DFT results

Crystal, Case, Theory, Remark, Segregation energy from the same sort of site in bulk TiSi2 (negative if bound) (most stable site) [eV]
interstitial F at the (131) twin boundary in C54 TiSi2, "1.37 solute atoms per nm², with a the shortest axis and c the longest", r²SCAN, not checked against measurements, -1.00